We ran DFT-LDA on a neutral Ir-on-Te antisite in IrAsTe (P213) (48-atom cell) and found that its computed width of the largest electronic gap close to E_F is 0.702 eV and its computed ε(lowest unoccupied) − ε(highest occupied) is 0.000 eV.
When a thin (10-10)-oriented layer of YPt2Sn (about 12 Å thick) is calculated with r²SCAN, the mean density of states in a window of roughly ±0.2 eV centred on E_F is 0.450 states/eV per atom.
When a neutral Ga-on-Sb antisite (site 2 of 2) in Ga3PSb2 (R3) (24-atom cell) is calculated with HSE, the computed width of the largest electronic gap close to E_F is 0.211 eV and the computed ε(lowest unoccupied) − ε(highest occupied) is 0.000 eV.
We ran vdW-DF3-opt1 on the point defect Hg_Ga (site 1 of 5) in Ga5Al2As5Sb2 (P1, No. 1) (1 in 10) (remark: doubtful: it includes the strain energy of another functional's geometry) and found that its ΔE_sub is 1.24 eV.
When a (010) slab of NbPdSi (Pnma, No. 62) (5.6 Å film) is calculated with r2SCAN+D3(BJ)-ATM, the surface formation energy is 2.71 J/m^2.
When the point defect Fe_V in 1T-vanadium disulfide (11.1% Fe) is calculated with r2SCAN-L (remark: doubtful), the mean density of states in a window of roughly ±0.4 eV centred on E_F is 0.402 states/eV per atom, the spin polarisation near the Fermi level is 61.30 %, the total magnetic moment per cell is 5.998 μB and the maximum local spin moment is 1.148 μB.
When the point defect As_O (4-fold site) in strontium orthostannate (Sr2SnO4) (Cmce, No. 64) (1 in 16) is calculated with GGA-PBEsol (remark: doubtful), the total magnetic moment per cell is 0.333 μB and the maximum local spin moment is 0.092 μB.
We ran DFT-LDA on Mg2NiCu (Fm-3m, No. 225) and found that its formation energy per atom is -0.08 eV per atom.
When the point defect Be_Ga in corundum-type gallium oxide (1 in 16) is calculated with rev-vdW-DF2+U, the total magnetic moment per cell is 0.999 μB and the maximum local spin moment is 0.160 μB.
We ran HSE on the point defect Al_Ga in CuGaGe (F-43m, No. 216) (1 in 8) and found that its mean density of states in a window of roughly ±0.4 eV centred on E_F is 0.294 states/eV per atom.
When the point defect Sr_La^{0} in SrLa2RuO6 (R-3, No. 148) (30-atom cell) is calculated with HSE, the computed width of the largest electronic gap close to E_F is 1.552 eV, the computed ε(lowest unoccupied) − ε(highest occupied) is 1.552 eV, the total magnetic moment per cell is 7 μB and the maximum local spin moment is 1.843 μB.
We ran MEAM (force field) on Pt4Cu5 (I4/mmm, No. 139) and found that its volume is 13.4 Å3/atom.
We ran r²SCAN on WSi5C5N (P1) (far pair) and found that its mean density of states in a window of roughly ±0.4 eV centred on E_F is 0.422 states/eV per atom.
We ran r²SCAN on the (11-20) surface of InBi (P-6m2) (15.4 Å film) and found that its computed bandgap energy is 0.00 eV.
We ran HISS on the point defect Li_i^{0} in FrKCl2 (R-3m, No. 166) (28-atom cell) and found that its computed width of the largest electronic gap close to E_F is 5.705 eV and its maximum local spin moment is 0.038 μB.
When the point defect V_Sc^{0} (next to 2 Sc, 2 Si and 10 Zn) in Sc2Zn3Si (Fmmm, No. 69) (36-atom cell, from the pure elements) is calculated with DFT-LDA (remark: doubtful: it includes the strain energy of another functional's geometry), the formation enthalpy is 3.04 eV.